Simulation summary

a test of r2SCAN+U+rVV10's magnetic order (no splitting calculated) gives tetragonal F2 V1 (P4_2/mnm) an average altermagnetic spin splitting (HSE06) of 0.000 eV. a test of r2SCAN+U's magnetic order (no splitting calculated) gives MoPO4 (Pnma) an average altermagnetic spin splitting (HSE06) of 0.000 eV. a test of r2SCAN+rVV10's magnetic order (no splitting calculated) gives monoclinic Ag1 F4 Mn1 (P2_1/c) an average altermagnetic spin splitting (HSE06) of 0.000 eV. a study of an altermagnet's splitting in HSE06 (with r2SCAN+rVV10's k-mesh correction) predicts that orthorhombic Br2 Cr2 O1 (Fddd) has an average altermagnetic spin splitting (HSE06) of 0.067 eV. a study of an altermagnet's splitting in HSE06 (with r2SCAN+U's k-mesh correction) gives orthorhombic Nd2NiO4 (Cmce) (remark: from a coarse k-mesh) an average altermagnetic spin splitting (HSE06) of 0.015 eV. a study of an altermagnet's splitting in HSE06 (with r2SCAN+U+rVV10's k-mesh correction) gives tetragonal Br6 Re1 V1 (P4_2/m) (remark: from a coarse k-mesh) an average altermagnetic spin splitting (HSE06) of 0.163 eV. HSE predicts that tetragonal K1 O2 Ti1 (I-42d) has an average altermagnetic spin splitting (HSE06) of 0.000 eV. a test of r2SCAN's magnetic order (no splitting calculated) predicts that orthorhombic Cu1 F4 Sr1 (Cmc2_1) has an average altermagnetic spin splitting (HSE06) of 0.000 eV.